Compound & Symmetry & Case & Method & Remark & Result \\
\hline
CoCu & P-6m2 & - & DFT (PBEsol) & - & lattice constant a 2.457 Å; lattice constant c 4.169 Å; density 9.330 g/cm³; mean distance to the nearest neighbour 2.457 Å; shortest distance between two atoms 2.457 Å \\
TiVGe2Si2 & F222 & (110) slab, t_film = 4.1 Å & DFT (LDA) & - & work function 4.46 eV \\
TiVZn6 & P4/mmm & neutral V-on-Zn antisite (next to 4 Ti and 8 Zn), 32-atom cell, from the pure elements & DFT (PBE) & - & defect formation energy 0.66 eV \\
ScGe2SbSe5 & P3m1 & free-standing 2D crystal, 1 monolayer & DFT (LDA) & doubtful & electron affinity 4.44 eV \\
Li2Sr2CTe & Pmn21 & (100) surface, 8.2 Å film & DFT (LDA) & - & electron affinity 2.44 eV \\
stannite-type Cu2ZnGeS4 & - & neutral germanium-site vacancy (VGe), 32-atom supercell, elemental reference states & MACE-MPA-0 (machine-learned potential) & - & defect formation energy 2.85 eV \\
IrPt2Al4 & Cm & - & DFT (PBE) & - & energy of formation -0.66 eV/atom \\
InSbSeTe2 & R3m & free-standing 2D crystal, 1 monolayer & revPBE+D3 & - & computed band gap 0.64 eV \\